{"formula": "CoNi3Cu2Sn2", "sg": "Fmmm, no. 69", "xc": "rVV10", "remark": "doubtful: it includes the strain energy of another functional's geometry", "ΔH_mix relative to Ni2CuSn (P4/mmm) and Co2CuSn (P4/mmm) [meV/atom]": -11.68}